4H-SiC(0001), with one OH on each top Si atom, ordered monolayer of the aminosilane C10H17NSi (O-H* + R-SiMe2(NMe2) → O-SiMe2R* + HNMe2, R = phenyl), 2.44 molecules per nm², 1 per cell by BEEF-vdW on rev-vdW-DF2 geometries (remark: not checked against measurements; on the hexagonally stacked one of this polytype's two terraces) → reaction energy per molecule (from the uncoated surface and the gas, negative if favourable) 0.32 eV
bare Ir(111), ordered monolayer of the alcohol C12H26O (R-OH → RO* + ½ H2, R = dodecyl), 5.24 molecules per nm², 1 per cell by optB88-vdW on rev-vdW-DF2 geometries (remark: not checked against measurements; a thicker slab probably binds a little more strongly) → reaction energy per molecule (from the uncoated surface and the gas, negative if favourable) -1.31 eV
bare Pt(111) substrate, ordered monolayer of the thiol C12H23F3S (R-SH → RS* + ½ H2, R = 12,12,12-trifluorododecyl), molecules packed at 5 per nm², 1 to a cell by rev-vdW-DF2 (remark: not checked against measurements) → reaction energy per molecule (from the uncoated surface and the gas, negative if favourable) -2.35 eV, reaction energy per area (from the uncoated surface and the gas, negative if favourable) -11.7 eV/nm², work function of the uncoated surface 5.98 eV
bare (-111)-oriented monoclinic ZrO2 surface, ordered monolayer of the thiol C11H24OS (R-SH → RS* + H*, R = 11-hydroxyundecyl, H* on a surface anion), molecules packed at 4.51 per nm², 2 to a cell by r²SCAN+rVV10 on rev-vdW-DF2 geometries (remark: not checked against measurements; protons moved, so the layer isn't quite the equation's product) → reaction energy per molecule (from the uncoated surface and the gas, negative if favourable) -2.23 eV
bare wurtzite ZnO(10-10), ordered monolayer of the phosphonic acid C11H25O3P (R-PO(OH)2 → RPO3H* + H*, R = undecyl, H* on a surface anion), molecules packed at 2.98 per nm², 1 to a cell by BEEF-vdW on rev-vdW-DF2 geometries (remark: not checked against measurements) → reaction energy per molecule (from the uncoated surface and the gas, negative if favourable) -3.52 eV
bare α-Al2O3(1-102), ordered monolayer of the carboxylic acid C5H10O2 (R-COOH → RCOO* + H*, R = butyl, H* on a surface anion), 4.11 molecules per nm², 1 per cell by BEEF-vdW on rev-vdW-DF2 geometries (remark: not checked against measurements) → reaction energy per molecule (from the uncoated surface and the gas, negative if favourable) -2.87 eV
bare Au(111) substrate, ordered monolayer of the alkyne C6H10 (R-C≡CH → RCC* + ½ H2, R = butyl), molecules packed at 5.49 per nm², 2 to a cell by r²SCAN+rVV10 on rev-vdW-DF2 geometries (remark: not checked against measurements; without the herringbone reconstruction) → reaction energy per molecule (from the uncoated surface and the gas, negative if favourable) -0.09 eV, work function of the uncoated surface 5.28 eV
bare Ta(110) substrate, ordered monolayer of the carboxylic acid C12H24O2 (R-COOH → RCOO* + ½ H2, R = undecyl), molecules packed at 3.72 per nm², 2 to a cell by r²SCAN+rVV10 on rev-vdW-DF2 geometries (remark: not checked against measurements; a carboxylate has bent over, and binds through its carbon too) → reaction energy per molecule (from the uncoated surface and the gas, negative if favourable) -4.74 eV
bare TiN(100), ordered monolayer of the carboxylic acid C8H8O2 (R-COOH → RCOO* + ½ H2, R = benzyl), 3.74 molecules per nm², 1 per cell by optB88-vdW on rev-vdW-DF2 geometries (remark: not checked against measurements) → reaction energy per molecule (from the uncoated surface and the gas, negative if favourable) -2.95 eV
bare Re(0001) substrate, ordered monolayer of the thiol C6H6S (R-SH → RS* + ½ H2, R = phenyl), molecules packed at 4.36 per nm², 2 to a cell by optB88-vdW on rev-vdW-DF2 geometries (remark: not checked against measurements) → reaction energy per molecule (from the uncoated surface and the gas, negative if favourable) -2.23 eV